First-principles data

compound  symmetry  system  theory  remark  result
Cs₃AgTe  P6₃/m  -  r2SCAN+rVV10  doubtful  density of states within about 0.2 eV of the Fermi level 0.335 states/eV per atom
WSi₂C₃  Imm2  uniaxial strain ε = -0.75% along [001]  HSE  -  volume 11.1 Å³/atom